We ran DFT-HSE06 on GaTaOBr4 (space group C2) and found that its theoretical electronic band gap is 1.92 eV.
When CaSnF4 (space group P4/mmm) is calculated with DFT-HSE06, the theoretical electronic band gap is 4.54 eV.
We ran DFT-HSE06 on AlVO4-type AlPO4 (space group P-1) and found that its theoretical electronic band gap is 7.70 eV. In experiments on AlPO4 (phase not stated), the optical gap is 8.1 eV.
We ran DFT-HSE06 on K3ScGe2O7 (space group P63/mmc, No. 194) and found that its theoretical electronic band gap is 4.88 eV.